DFT results

Q: What does r2SCAN give for the (0 1 0) orthorhombic ThBaO₃ surface (Pnma)?
A: The surface energy is 0.99 J/m2.

Task: estimate the r2SCAN result for the (1 0 3) tetragonal Ga₂CoS₄ surface (I4̄) (remark: may be polar).
Answer: surface energy 0.71 J/m2

Q: What does r2SCAN+rVV10 give for the (1 1 2) facet of triclinic (C₂H₆)(CH₄)(HCl)₂(PCl₂F) (P1)?
A: The surface energy is 0.08 J/m2.

Task: estimate the r2SCAN result for the (1 1 1) cubic GaCoGe surface (F4̄3m) (NSP calculation).
Answer: surface energy 1.19 J/m2

Task: estimate the r2SCAN result for the (1 1 0) tetragonal V₂Be₃O₈ surface (P4̄).
Answer: surface energy 0.36 J/m2

Q: What does r2SCAN give for the (0 0 1) tetragonal In₄Se₅ surface (I4/m)?
A: The surface energy is 0.26 J/m2.

Task: estimate the r2SCAN+rVV10 result for the (100) surface of NdBN2 (P21).
Answer: surface energy 1.38 J/m2

Task: estimate the r2SCAN result for the (01-18) surface of CaLaAgSeS2 (R3m).
Answer: surface energy 0.43 J/m2